GGA-PBEsol predicts that tetragonal Zn4CdIn3Ga4 (I4mm, No. 107) (remark: doubtful) has a mixing enthalpy with respect to P4/nmm ZnInGa and P4/nmm ZnCdGa of 2.039 meV per atom.